First-principles data

compound	symmetry	method	bulk modulus [GPa]
Zr2S3O	Pmc21	SevenNet-l3i5 (machine-learned potential)	116
Ta₃WMo₂	Amm2	PET-OMAD-S (machine-learned potential)	220
Mg2Bi3SbO12	Cmm2	GGA-PBEsol	142
Mg₆S₄TeSe	P3	PET-MAD-S 1.6 (machine-learned potential)	51